GGA-PBE run on ordered W₀.₅Mo₀.₅Si₂(100) (C2/m), t_film = 7.8 Å (remark: doubtful: it includes the strain energy of another functional's geometry) finished: surface energy per unit area = 2.44 J/m^2
PET-OMat-S (machine-learned potential) run on ordered Hf₀.₅Zr₀.₅N(11-20) (P-6m2), t_film = 9.4 Å finished: surface energy per unit area = 1.93 J/m^2
GGA-PBE run on NbPS (Immm), (001) surface, 18.0 Å film finished: surface energy per unit area = 1.18 J/m^2
r²SCAN run on Ga2AlPAs2 (I-4m2), (100) surface, 5.9 Å film (remark: doubtful: it includes the strain energy of another functional's geometry) finished: surface energy per unit area = 0.87 J/m^2
GGA-PBEsol run on VCoSi(110) (F-43m), t_film = 5.7 Å finished: surface energy per unit area = 2.99 J/m^2
PET-MAD-S 1.6 (machine-learned potential) run on L11 PtCu(10-10), t_film = 3.9 Å finished: surface energy per unit area = 2.02 J/m^2
rev-vdW-DF2 run on HfO2 (P42/nmc), (100) surface, 10.8 Å film (remark: doubtful: it includes the strain energy of another functional's geometry) finished: surface energy per unit area = 1.40 J/m^2
PET-MAD-S 1.6 (machine-learned potential) run on ordered Cd₀.₆Hg₀.₄Te(100) (I-4m2), t_film = 4.6 Å finished: surface energy per unit area = 0.20 J/m^2
MACE-MPA-0 (machine-learned potential) run on ordered PbSe₀.₅Te₀.₅(11-20) (R-3m), t_film = 4.4 Å finished: surface energy per unit area = 0.16 J/m^2
MACE-MPA-0 (machine-learned potential) run on La₂Ni₂Ga₃Al(100) (Cmmm), t_film = 10.6 Å finished: surface energy per unit area = 1.12 J/m^2
GGA-PBE run on Pd₂Co₃NiO₆(100) (C2/m), t_film = 7.1 Å finished: surface energy per unit area = 1.00 J/m^2
LDA run on Al₂CO(11-20) (P-6m2), t_film = 3.4 Å finished: surface energy per unit area = 1.36 J/m^2
LDA run on antifluorite K₂S(111), t_film = 17.0 Å (remark: doubtful: it includes the strain energy of another functional's geometry) finished: surface energy per unit area = 0.25 J/m^2
GGA-PBE run on ScInAlN3 (P3m1), (11-20) surface, 4.7 Å film (remark: doubtful: it includes the strain energy of another functional's geometry) finished: surface energy per unit area = 2.29 J/m^2
PET-MAD-S 1.6 (machine-learned potential) run on TaNb₂N₃(10-10) (R32), t_film = 5.9 Å finished: surface energy per unit area = 3.32 J/m^2
PET-OMat-S (machine-learned potential) run on NiMoP₂(10-10) (P6₃/mmc), t_film = 5.8 Å finished: surface energy per unit area = 1.50 J/m^2
PET-MAD-S 1.6 (machine-learned potential) run on HfTiS4 (Cmmm), (010) surface, 8.4 Å film finished: surface energy per unit area = 0.21 J/m^2
SevenNet-0+D3(BJ) (machine-learned potential) run on alpha-LiAlO2 (R-3m), (11-20) surface, 9.8 Å film finished: surface energy per unit area = 2.41 J/m^2
GGA-PBE run on ordered Cs₀.₅Rb₀.₅Cl(10-10) (P-3m1), t_film = 8.0 Å (remark: doubtful: it includes the strain energy of another functional's geometry) finished: surface energy per unit area = 0.16 J/m^2
rSCAN run on B₂NP(11-20) (R3m), t_film = 8.6 Å (remark: doubtful: it includes the strain energy of another functional's geometry) finished: surface energy per unit area = 0.47 J/m^2
GGA-PBEsol run on NiSi(001) (Pmmn), t_film = 14.0 Å finished: surface energy per unit area = 2.15 J/m^2
LDA run on Ni3Al4 (C2/m), (001) surface, 9.1 Å film finished: surface energy per unit area = 1.79 J/m^2
PET-OMat-S (machine-learned potential) run on AlB₂P₃(11-20) (P3m1), t_film = 6.8 Å finished: surface energy per unit area = 0.92 J/m^2
SevenNet-0 (machine-learned potential) run on Cu (Fm-3m), (111) surface, 6.3 Å film finished: surface energy per unit area = 1.32 J/m^2; vs experiment: Cu (fcc, Fm-3m): mean surface energy = 1.7 J/m²
PET-OMAD-S (machine-learned potential) run on WZ InP(10-10), t_film = 10.8 Å finished: surface energy per unit area = 0.61 J/m^2; vs experiment: InP (F-43m): surface energy = 0.86 J/m² ((110) face, fracture surface energy)
LDA run on LiCoAs(001) (P4/nmm), t_film = 12.1 Å (remark: doubtful: it includes the strain energy of another functional's geometry) finished: surface energy per unit area = 0.47 J/m^2
TPSS run on B20 RuGe(001) (P2₁3), t_film = 7.3 Å (remark: doubtful: it includes the strain energy of another functional's geometry) finished: surface energy per unit area = 1.87 J/m^2
GGA-PBE run on LiYS₂(11-20) (R-3m), t_film = 7.7 Å (remark: doubtful: it includes the strain energy of another functional's geometry) finished: surface energy per unit area = 0.82 J/m^2
LDA run on InGaAlAs₃(11-20) (P3m1), t_film = 6.1 Å finished: surface energy per unit area = 0.78 J/m^2
GGA-PBEsol run on layered hexagonal AlN(0001) (P6₃/mmc), t_film = 18.8 Å (remark: doubtful: it includes the strain energy of another functional's geometry) finished: surface energy per unit area = 1.00 J/m^2
GGA-PBEsol run on beta-quartz-type BeF₂(10-11), t_film = 13.3 Å finished: surface energy per unit area = 0.70 J/m^2
GGA-PBEsol run on rock-salt ScN(001), t_film = 6.7 Å finished: surface energy per unit area = 1.36 J/m^2